DFT results

Calculations on perovskite SrZrO3 with 2 Nb for Zr and 1 Sr vacancy in 8 formula units (lowest arrangement found, stress-free, space group P1, pseudocubic axes a ≤ b ≤ c, single domain at 0 K and fixed strain) with LDA (remark: the same calculation in r2SCAN+rVV10 missed its lab check; the cell is polar, so this may be a frozen ferroelectric's response) yield a Tr(ε_static)/3 of 46.5, a static dielectric constant ε0 in the a direction of 49.1, a static relative permittivity along the b axis of 46.8 and a static relative permittivity along the c axis of 43.6.

Calculations on one He atom in amorphous SiO_x network with stoichiometry x = 1.5 (represented by Si₄₄O₆₆) (lowest-energy interstitial site of one cell, centre 2.85 Å from the nearest pristine host atom, shortest contact with the host He···O 2.87 Å) with PBE0-D3(BJ) on r2SCAN+rVV10 geometries (remark: not checked against measurements; the glass is a bond-switching model) yield an energy of solution from the gas phase (negative if energetically favourable) of -0.05 eV.

Calculations on the removal of one surface atom as CO(g) on diamond(111), with one H on each top C atom, after adsorbing 9.1 O per nm² (0.88 nm² supercell) with rev-vdW-DF2//r2SCAN+rVV10 (remark: not checked against measurements; an upper bound) yield an energy cost of removal at the easiest site found, with any ligands abstracted from the surface of 5.28 eV.

With r2SCAN molecular dynamics, we obtain for the recoil ejection of F from the surface of H/Si(111) (initially one H atop each surface Si) with 2.6 × 10¹⁴ cm⁻² of added HF (PKA: outermost F with 1 F–Si bond to the surface, direction: outward normal, cell: 1.15 nm², temperature: 0 K) (remark: this method missed its lab check on differences between elements' cohesive energies; may be off, as the trajectory didn't conserve energy well) a threshold kick energy for the F to escape as F₃Si of 4.79 eV.

With RPBE at r2SCAN's lattice, we obtain for a pair made of antisite C on the Si sublattice and Ga substituting for Si in 4H-SiC (4H polytype, charge 0, Cs symmetry, local vibrational mode: the 2nd highest of 3, in a phonon gap) (remark: its lab check passed, but had no case like this) a harmonic frequency of 688 1/cm.

Calculations on F on O's site next to Lu on Hf's site in monoclinic HfO2 (P21/c) (charge +1, spin 1/2, on the O site with 3 Hf at a mean 2.08 Å, about C1 symmetry, nucleus: Hf with 7 O at 2.06 to 2.18 Å, 2.13 Å from the atom with the most spin) with DD-PBE0 on HSE06 geometries yield a N↑ − N↓ in the atom's Voronoi cell of -0.018 electrons.

Calculations on a Si atom (in SiH3; bonded to 3 H, and to Si of the surface) of reacted Si2H6 (split into SiH3 (on Si) and SiH3 (on Ge)) on buckled-dimer Si₀.₅Ge₀.₅(100)p(2×2) surface without adsorbates (adsorbed at a surface density of 0.82 × 10¹⁴ per cm²) with HSE06 ΔSCF on r2SCAN+rVV10 geometries (remark: not checked against measurements; one random arrangement of the alloy; other products may be lower) yield a Si 2p3/2 core-level shift (CLS) from the line of Si with bonds to 3 H and to Si in gas-phase Si₂H₆ of -1.80 eV.

Calculations on the etch step (*N)SiF3 + HCl(g) + NH3(g) → *NH + NH3(g) + SiClF3(g) (HCl breaking the last Si-N back bond, with NH3 as the proton's relay; once the site has reacted with 2 HF) on β-Si₃N₄(0001) surface with 6.0 NH₂ groups and 6.0 NH groups per nm² (cell area 1.50 nm²) with transition-state theory on rev-vdW-DF2//r2SCAN+rVV10 (remark: r2SCAN+rVV10 missed its lab check on barriers; a higher saddle may lie on the way; a proton is already shared or passed in the adsorbed state; the products lie above the transition state) yield a log₁₀[k(25 °C)/s⁻¹] for reaction from the adsorbed complex of -8.3, a log₁₀[k(250 °C)/s⁻¹] for reaction from the adsorbed complex of 0.5 and a log₁₀[k(600 °C)/s⁻¹] for reaction from the adsorbed complex of 5.2.